DFT results

With r2SCAN-D4/SMD//B3LYP-D4, we obtain for neutral aqueous hydrolysis of Ge(OH)$_3$–SiH$_3$ (a cluster mimicking SiGe) at the Ge–Si bond (pure water, 3 explicit water molecules added, via the associative pathway) (remark: this method missed its lab check; the change with temperature is unreliable; ωB97M-V's barriers for Ge and SiGe are far above those from measured etch rates) a per-bond log10 TST rate (rate in s⁻¹) in water alone at T = 80 °C of -12.1 and a per-bond log10 TST rate (rate in s⁻¹) in water alone at T = 160 °C of -9.1. With PBEsol, we obtain for diffusion of the pair of substitutional Cu and a vacancy on N sites in bulk rock-salt TiN (remark: not checked against measurements) a migration energy barrier of 2.84 eV. With r2SCAN, we obtain for an O atom (bonded to 3 Ga; to 3 Ga and 1 Zn without the defect; 2.98 Å from the defect) at interstitial H (charge -1; as H on metal; nearest metals Zn at 1.7 Å, In at 1.9 Å, Ga at 3.1 Å, Ga at 3.4 Å and Zn at 3.4 Å) in amorphous InGaZnO4 of low density (5.53 g/cm³) (remark: such values missed their lab check; a learned potential made the glass; usually not the lowest form at this charge) a NQCC C_Q for ¹⁷O of 4.72 MHz and an asymmetry parameter η of the electric field gradient tensor of 0.11. With transition-state theory on optB88-vdW//r2SCAN+rVV10 (no better than guessing on published processes), we obtain for the initial uptake of (1,3-cyclohexadiene)(p-cymene)ruthenium with no inhibitor on bare ruthenium(0001) versus amorphous HfO$_2$, OH coverage 6.7 nm⁻² (precursor partial pressure 10 Pa) (remark: r2SCAN+rVV10 missed its lab check on sticking probabilities; first steps on ideal surfaces, not a film's selectivity; one patch of a glass that a learned potential made; the limits are for a further step that takes 1 s or no time; this approach missed its lab check on selectivity; uptake on HfO2 may be too low; uptake on Ru(0001) may be too high) a lower limit of the common logarithm of the Ru(0001)-to-HfO$_2$ uptake-rate ratio at 150 °C of 0.0, a lower limit of the common logarithm of the Ru(0001)-to-HfO$_2$ uptake-rate ratio at 250 °C of 2.1, a lower limit of the common logarithm of the Ru(0001)-to-HfO$_2$ uptake-rate ratio at 350 °C of 2.8, an upper bound on log10 of the uptake-rate ratio, Ru(0001) to HfO$_2$, at 150 °C of 7.2, an upper bound on log10 of the uptake-rate ratio, Ru(0001) to HfO$_2$, at 250 °C of 9.7 and an upper bound on log10 of the uptake-rate ratio, Ru(0001) to HfO$_2$, at 350 °C of 11.4. Calculations on the reaction Mo((CH3)3CN)2Cl2* + O* → Mo(CH3C(CH2)(CH3)N)((CH3)3CN)Cl2* + OH* on Mo(110) with r2SCAN+rVV10//rev-vdW-DF2 (remark: this method puts whole depositions too far uphill) yield a reaction energy with each species adsorbed separately of 0.27 eV. Calculations on the reaction O-H* + MoO2Cl2 → O-MoO2Cl* + HCl at a full inhibitor layer of (dimethylamino)trimethylsilane (bound by SiMe3(NMe2) + H* → SiC3H9* + C2H7N; 2.8 per nm²), less one molecule per cell, on a-SiO$_2$ with a surface OH coverage of 4.1 per nm² (surface cell area 1.45 nm², p = 10 Pa) with transition-state theory on ωB97M-V//r2SCAN+rVV10 (remark: not checked against measurements; one patch of a glass that a learned potential made; the slab has a lower form; with estimated vibrations) yield an E$_a$(from adsorbed state, 400 °C) in the Arrhenius rate law of 0.87 eV, a log k (base 10, k in s⁻¹) for the surface reaction from the adsorbed state at 400 °C of 6.7, a lg(k$_{rev}$/s⁻¹), T = 400 °C of 8.9, an E$_a$ for desorption of the gaseous product (Arrhenius, 400 °C) of 0.27 eV, a log10 k in s⁻¹ for the product desorption step at 400 °C of 13.0 and a log10 of the reactive sticking coefficient at 400 °C of -6.8. Calculations on a free-standing (001) film of 10 cation layers cut from rutile (P42/mnm) TiO2 (2×2 cell, with 12 H2O taken up on each face per 84 Å² cell) with r2SCAN+rVV10 (remark: not checked against measurements; some molecules are loosely bound and turn easily; sensitive to the arrangement of H) yield an average metal–oxygen bond distance for O bonded to 2 cations on the side with the lower vacuum level of 1.85 angstrom, an avg. O Bader charge (bound to 2 cations, lower-E$_{vac}$ face) of -1.13 e, a ⟨d(OH–cation)⟩ for OH bound to 1 cation (lower-vacuum-level surface) of 1.91 angstrom, a mean Bader charge on OH coordinated to 1 cation on the lower-vacuum-level side of -0.61 e, an average cation–OH bond length for OH coordinated to 2 cations on the lower-vacuum-level face of 1.99 angstrom and a mean net charge per OH from Bader analysis (bound to 2 cations, lower-vacuum-level face) of -0.62 e. Calculations on Sn on Al's site in zinc-blende AlP (F-43m) (charge +1, no free-carrier scattering, 1e20 defects/cm³) with PBEsol (partly with r2SCAN force constants) + T-matrix and Boltzmann transport (remark: the same calculation in r2SCAN missed its lab check on dopants that give free carriers; the defect's scattering is probably a little low) yield an average inverse phonon lifetime due to defects at 1 THz of 0.66 ns⁻¹, an average inverse phonon lifetime due to defects at 1.5 THz of 5.9 ns⁻¹, an average inverse phonon lifetime due to defects at 2 THz of 58 ns⁻¹, an average inverse phonon lifetime due to defects at 3 THz of 98 ns⁻¹, an average inverse phonon lifetime due to defects at 4 THz of 59 ns⁻¹ and an average inverse phonon lifetime due to defects at 6 THz of 39 ns⁻¹. Calculations on the second transition state in the aqueous cleavage of the Si-O bond of Si(CH3)(OH)2-OSi(OH)3 (a cluster model of a low-k organosilicate) by HF with H3O⁺ (3 further explicit waters, etchant at 1 mol/L, its parts already together, associative path; at this point: H transfer) with B3LYP-D4/C-PCM yield an interatomic distance r(Si-O) for the bond to the departing group of 1.864 angstrom and a modulus of the imaginary frequency ω$_i$ of 516 1/cm. Calculations on CH$_2$C(N)CH$_2$O* + O* → CH$_2$C(N)CHO* + OH* on Cu(111) with r2SCAN+rVV10//rev-vdW-DF2 (remark: not checked against measurements) yield a reaction energy with each species adsorbed separately of -0.34 eV. Calculations on the reaction O-H* + TiCl4 → O-TiCl3* + HCl on a-HfO$_2$ with a surface OH coverage of 6.7 per nm² (surface cell area 1.19 nm², p = 10 Pa) with transition-state theory on rev-vdW-DF2//r2SCAN+rVV10 (remark: this method missed its lab check on sticking probabilities; one patch of a glass that a learned potential made) yield a lg(k$_{rev}$/s⁻¹), T = 250 °C of 8.1 and a log10 of the reactive sticking coefficient at 250 °C of 0.0. Calculations on Cl at the Rh(111)/β-Si$_3$N$_4$(0001) coincidence interface (1 solute per 1.56 nm², 25:3 surface unit cell match, twist angle 30°, Si$_3$N$_4$ strain 2% and 2%) with PBEsol (remark: not checked against measurements; an idealized interface, with no sites tried inside the Si3N4) yield a solute binding energy at the most stable site relative to a substitutional site in bulk Rh, negative if bound of -2.23 eV. With r2SCAN-D4//ωB97X-D3(BJ), we obtain for gaseous AlMe2(NH2) (name: amidodimethylaluminium) (remark: this method's mean absolute error is over its lab check's limit) an IE_v of 9.13 eV. With transition-state theory on RPBE//r2SCAN+rVV10, we obtain for the reaction SiH2Cl2(g) → SiHCl2* + H* (dissociative adsorption) at facing atoms of two dimer rows (bare Si and bare Si) on clean Si(001)-(2×1) (A = 2.36 nm² per surface cell) (remark: r2SCAN+rVV10 missed its lab check on barriers; a state with two lone dangling bonds may have a lower, spin-polarized form) a log10 r (r in s⁻¹ per free site), from the gas phase at 1 Torr and 400 °C of -4.0, a log10 r (r in s⁻¹ per free site), from the gas phase at 1 Torr and 600 °C of -2.8, a log10 r (r in s⁻¹ per free site), from the gas phase at 1 Torr and 800 °C of -2.0 and a log10 r (r in s⁻¹ per free site), from the gas phase at 1 Torr and 1000 °C of -1.4. With harmonic transition-state theory on r2SCAN+rVV10//rev-vdW-DF2, we obtain for Si$_2$H$_6$(a) + Cl(a) → SiH$_3$SiH$_2$(a) + HCl(a) on TaSi$_2$(10$\bar{1}$2) (Si-terminated) (remark: the same calculation in rev-vdW-DF2 missed its lab check on barriers; an adsorbate has partly split; a lower path, on which other bonds change too, may exist) a log10 of the forward rate coefficient in s⁻¹ per surface site at 200 °C, for unit coverages of the reactants of -10.7, a log10 of the forward rate coefficient in s⁻¹ per surface site at 300 °C, for unit coverages of the reactants of -6.2 and a log10 of the forward rate coefficient in s⁻¹ per surface site at 400 °C, for unit coverages of the reactants of -3.1. Calculations on an isolated 1.07 nm thick (0001) slab of Ru (P6$_3$/mmc) (5-atomic-layer slab, ordered F adsorption on the top side at a coverage of 7.9 × 10¹⁴ atoms/cm², conduction along [1$\bar{1}$00] at 300 K) with PBEsol on rescaled r2SCAN geometries (remark: not checked against measurements) yield a ballistic-limit G/W of 20.4 G₀/nm, a Sharvin conductance per unit cross section G$_{Sh}$/A of 1.49 ×10¹⁵ S/m², a ballistic conductance per unit area relative to bulk of 1.05, a conductivity normalised by its bulk value at the same constant τ of 0.789 and a G$_{bal}$/G$_{bal}$,clean along the same crystal direction of 0.836. Calculations on gaseous GeCl3(NH2)⁺ (doublet, cation of: aminotrichlorogermane) with ωB97X-D3(BJ) yield a shortest centre–ligand Ge–Cl bond distance of 2.071 angstrom, a longest Ge(center)–Cl(ligand) distance of 2.077 angstrom, a distance between Ge and N of 1.980 angstrom, an angle subtended at Ge by two Cl atoms of 116 degrees, a Cl-Ge-N bond angle (min.) of 99 degrees and a largest Cl–Ge–N bond angle of 103 degrees. Calculations on the etch step (*Ge)(*GeH)(*Si)Si(OH) + HF(g) + H2O(g) → (*GeH)(*Si)SiF(OH) + *GeH + H2O(g) (HF breaking the Si-Ge back bond, with H2O as the proton's relay) on Si$_{0.5}$Ge$_{0.5}$(100) fully covered by OH–Si–Ge–H dimers, with the adsorbates on alternating sides of the row (attack on the 2.39 Å bond of Si, initial distances to O, Si, Ge and Ge of 1.66, 2.36, 2.39 and 2.47 Å respectively, 1.22 nm² slab cell) with HSE06-D3(BJ)//r2SCAN+rVV10 (remark: its k-points omit Γ, so the gap may be too wide; one random arrangement of the alloy) yield a computed E$_g$ of the thin slab before reaction, surface states included of 1.89 eV, a highest occupied level of the slab relative to the vacuum level before reaction of -5.00 eV, a vacuum-referenced lowest unoccupied eigenvalue of the slab prior to the step of -3.11 eV, a computed thin-slab band gap including surface states at the transition state of 1.91 eV, a computed thin-slab band gap including surface states after the reaction step and removal of any gaseous product of 2.04 eV and an E$_{HOMO}$ of the reacted slab (E$_{vac}$ = 0, any gas product removed) of -5.12 eV. With ωB97M-V/C-PCM//B3LYP-D4 with no outer waters and a literature proton hydration energy, we obtain for the acid–base equilibrium [Co(NH$_3$)$_2$(H$_2$O)$_4$]²⁺ ⇌ H⁺ + [Co(NH$_3$)$_2$(OH)(H$_2$O)$_3$]⁺ in aqueous medium (remark: the same calculation in ωB97M-V/SMD missed its lab check) a pK_a at 25 °C of 9.3. Calculations on the electron-attachment-induced cleavage of vapor-phase GaI$_3$ into neutral GaI$_2$ and the atomic iodine anion with B2GP-PLYP-D3(BJ)//ωB97X-D3(BJ) (remark: not checked against measurements) yield a thermodynamic threshold (T = 0 K) of -0.10 eV. Calculations on the reaction tmm* → CH2C(CH)CH2* + H* on Si-terminated tetragonal MoSi2(112) (tmm: trimethylenemethane) with r2SCAN+rVV10//rev-vdW-DF2 (remark: the same calculation in rev-vdW-DF2 missed its lab check) yield a transition-state energy relative to the adsorbed reactant of 1.25 eV. Calculations on the initial uptake of bis(ethylcyclopentadienyl)ruthenium after the inhibitor bis(dimethylamino)dimethylsilane (100 Pa; a full layer wherever it stays) on uncovered Ru(0001) vs. AlN(0001) with fractional coverages of 0.75 for NH$_2$ and 0.25 for NH$_3$ on the outermost Al sites (precursor partial pressure 10 Pa) with transition-state theory on r2SCAN+rVV10 (no better than guessing on published processes) (remark: this method missed its lab check on sticking probabilities; first steps on ideal surfaces, not a film's selectivity; this approach missed its lab check on selectivity; uptake on AlN may be too low; uptake on Ru(0001) is rough) yield a base-10 logarithm of the uptake rate on Ru(0001) relative to AlN at 150 °C of 31.8, a base-10 logarithm of the uptake rate on Ru(0001) relative to AlN at 250 °C of 25.5 and a base-10 logarithm of the uptake rate on Ru(0001) relative to AlN at 350 °C of 21.2. With r2SCAN, we obtain for magnesium-doped GaAs (F-43m) with a dopant concentration of 6.9×10²⁰ atoms/cm³ (3.12% of the gallium replaced) (neutral impurities periodically arranged on sites of -43m symmetry, cell dimensions from r2SCAN for the undoped crystal) (remark: not checked against measurements) an average bond length around Mg of 2.534 angstrom, a Mg off-center displacement of 0.00 angstrom and a mean nearest-neighbour distance at the substitution site in the pristine host of 2.454 angstrom. Calculations on one Kr atom in Si$_3$N$_4$ in non-crystalline form (deepest energy well in a single cell, centered 2.53 Å from the closest atom of the undisturbed matrix, with a closest contact of 2.70 Å between Kr and N) with r2SCAN on r2SCAN+rVV10 geometries (remark: not checked against measurements; a learned potential made the glass) yield an insertion energy (from the gas phase, negative when bound) of 2.26 eV.